| Crystal | Case | Method | Remark | Result |
|---|---|---|---|---|
| gaseous Ru(PF3)4 | name: tetrakis(trifluorophosphine)ruthenium | ωB97M-V//ωB97X-D3(BJ) | - | ΔE<sub>elec</sub>(triplet − singlet) 0.44 eV |
| gaseous ZrOBr⁻ | singlet, anion of: bromooxozirconium | B2GP-PLYP-D3(BJ)//ωB97X-D3(BJ) | - | ΔE<sub>elec</sub>(triplet − singlet) 0.20 eV |
| gaseous YH2⁻ | singlet, anion of: yttrium dihydride | r2SCAN-D4//ωB97X-D3(BJ) | - | ΔE<sub>elec</sub>(triplet − singlet) 0.26 eV |
| gaseous RuBr(CO)2⁺ | singlet, cation of: bromodicarbonylruthenium | B2GP-PLYP-D3(BJ)//ωB97X-D3(BJ) | - | ΔE<sub>elec</sub>(triplet − singlet) 0.49 eV |
| gaseous RuOF4 | name: tetrafluorooxoruthenium | r2SCAN-D4//ωB97X-D3(BJ) | - | ΔE<sub>elec</sub>(triplet − singlet) 0.16 eV |
| gaseous WF3(OH) | name: trifluoro(hydroxo)tungsten | r2SCAN-D4//ωB97X-D3(BJ) | - | ΔE<sub>elec</sub>(triplet − singlet) 0.44 eV |
| gaseous IrMeCl3⁻ | singlet, anion of: trichloro(methyl)iridium | B2GP-PLYP-D3(BJ)//ωB97X-D3(BJ) | a ground state's spin is unsure | ΔE<sub>elec</sub>(triplet − singlet) 0.13 eV |
| gaseous CHF=CF⁺ | singlet, cation of: 1,2-difluorovinyl radical | ωB97M-V//ωB97X-D3(BJ) | a ground state's spin is unsure | ΔE<sub>elec</sub>(triplet − singlet) 0.33 eV |
| gaseous Zr(NH2)2(NMe2)⁻ | singlet, anion of: diamido(dimethylamido)zirconium | ωB97M-V//ωB97X-D3(BJ) | - | ΔE<sub>elec</sub>(triplet − singlet) 0.56 eV |
| gaseous Pt(MeCp)Me | name: methyl(methylcyclopentadienyl)platinum | PBE0-D3(BJ)//ωB97X-D3(BJ) | a ground state's spin is unsure | ΔE<sub>elec</sub>(triplet − singlet) 0.16 eV |
| gaseous Hf(MeCp)Me(OMe)⁻ | singlet, anion of: methoxo(methyl)(methylcyclopentadienyl)hafnium | r2SCAN-D4//ωB97X-D3(BJ) | more diffuse functions might bind the anion more | ΔE<sub>elec</sub>(triplet − singlet) 0.28 eV |
| gaseous Rh(O2CH)2⁺ | singlet, cation of: bis(formato)rhodium | ωB97M-V//ωB97X-D3(BJ) | a ground state's spin is unsure | ΔE<sub>elec</sub>(triplet − singlet) 0.05 eV |
| gaseous LaF2⁻ | singlet, anion of: lanthanum difluoride | B2GP-PLYP-D3(BJ)//ωB97X-D3(BJ) | the ion may have a lower form | ΔE<sub>elec</sub>(triplet − singlet) 0.53 eV |
| gaseous La(OMe)2⁻ | singlet, anion of: dimethoxolanthanum | B2GP-PLYP-D3(BJ)//ωB97X-D3(BJ) | - | ΔE<sub>elec</sub>(triplet − singlet) 0.55 eV |
| gaseous Ir(OH)2⁺ | singlet, cation of: dihydroxoiridium | B2GP-PLYP-D3(BJ)//ωB97X-D3(BJ) | - | ΔE<sub>elec</sub>(triplet − singlet) 0.41 eV; E<sub>el</sub>(S = 2) − E<sub>el</sub>(S = 0) 0.81 eV |
| gaseous IrO2⁺ | singlet, cation of: iridium dioxide | ωB97M-V//ωB97X-D3(BJ) | - | ΔE<sub>elec</sub>(triplet − singlet) 0.33 eV |
| gaseous OsO2F⁻ | singlet, anion of: fluorodioxoosmium | ωB97M-V//ωB97X-D3(BJ) | - | ΔE<sub>elec</sub>(triplet − singlet) 0.43 eV |
| gaseous Mo(CO)2(NH3) | name: amminedicarbonylmolybdenum | ωB97M-V//ωB97X-D3(BJ) | a ground state's spin is unsure | ΔE<sub>elec</sub>(triplet − singlet) 0.03 eV |
| gaseous ZrMeF2⁻ | singlet, anion of: difluoro(methyl)zirconium | r2SCAN-D4//ωB97X-D3(BJ) | - | ΔE<sub>elec</sub>(triplet − singlet) 0.24 eV |
| gaseous Ta(O)Me | name: methyloxotantalum | r2SCAN-D4//ωB97X-D3(BJ) | - | ΔE<sub>elec</sub>(triplet − singlet) 0.06 eV |
| gaseous Ru(NMe2)3⁺ | singlet, cation of: tris(dimethylamido)ruthenium | B2GP-PLYP-D3(BJ)//ωB97X-D3(BJ) | - | ΔE<sub>elec</sub>(triplet − singlet) 0.58 eV |
| gaseous RuBr4 | name: ruthenium tetrabromide | PBE0-D3(BJ)//ωB97X-D3(BJ) | - | ΔE<sub>elec</sub>(triplet − singlet) 0.22 eV; E<sub>el</sub>(S = 2) − E<sub>el</sub>(S = 0) 0.11 eV |
| gaseous ZrCpMe2⁻ | singlet, anion of: (cyclopentadienyl)dimethylzirconium | r2SCAN-D4//ωB97X-D3(BJ) | a ground state's spin is unsure | ΔE<sub>elec</sub>(triplet − singlet) -0.16 eV |
| gaseous Ti(OH)3⁻ | singlet, anion of: trihydroxotitanium | B2GP-PLYP-D3(BJ)//ωB97X-D3(BJ) | - | ΔE<sub>elec</sub>(triplet − singlet) 0.24 eV |
| gaseous MoO(OMe)2 | name: dimethoxooxomolybdenum | PBE0-D3(BJ)//ωB97X-D3(BJ) | a ground state's spin is unsure | ΔE<sub>elec</sub>(triplet − singlet) -0.10 eV |
| gaseous Pd(acac)⁻ | singlet, anion of: (acetylacetonato)palladium | PBE0-D3(BJ)//ωB97X-D3(BJ) | - | ΔE<sub>elec</sub>(triplet − singlet) 0.22 eV |
| gaseous Ta(NtBu)Br2⁻ | singlet, anion of: dibromo(tert-butylimido)tantalum | r2SCAN-D4//ωB97X-D3(BJ) | a ground state's spin is unsure | ΔE<sub>elec</sub>(triplet − singlet) 0.08 eV |
| gaseous Pt(MeCp)⁺ | singlet, cation of: (methylcyclopentadienyl)platinum | r2SCAN-D4//ωB97X-D3(BJ) | - | ΔE<sub>elec</sub>(triplet − singlet) 0.26 eV |
| gaseous Mo(C6H6)(CO)2 | name: (benzene)dicarbonylmolybdenum | r2SCAN-D4//ωB97X-D3(BJ) | - | ΔE<sub>elec</sub>(triplet − singlet) 0.37 eV |
| gaseous Ru(CO)(PF3) | name: carbonyl(trifluorophosphine)ruthenium | ωB97M-V//ωB97X-D3(BJ) | a ground state's spin is unsure | ΔE<sub>elec</sub>(triplet − singlet) 0.11 eV |
| gaseous RuFCl3 | name: trichlorofluororuthenium | r2SCAN-D4//ωB97X-D3(BJ) | a ground state's spin is unsure | ΔE<sub>elec</sub>(triplet − singlet) 0.04 eV; E<sub>el</sub>(S = 2) − E<sub>el</sub>(S = 0) -0.18 eV |
| gaseous AuO⁻ | singlet, anion of: gold monoxide | PBE0-D3(BJ)//ωB97X-D3(BJ) | - | ΔE<sub>elec</sub>(triplet − singlet) 0.23 eV |